ωB97M-V/C-PCM//B3LYP-D4 gives the aqueous SiF3-OSi(OH)3 + HF2⁻ reaction (Si–O cleavage, SiO2 cluster model) (plus 6 explicit H2O, etchant conc. 1 M, proceeding associatively) (remark: this method missed its lab check; the change with temperature is unreliable) a log10 of the Eyring rate per bond in s⁻¹ (80 °C, 1 mol/L of etchant) of 8.7.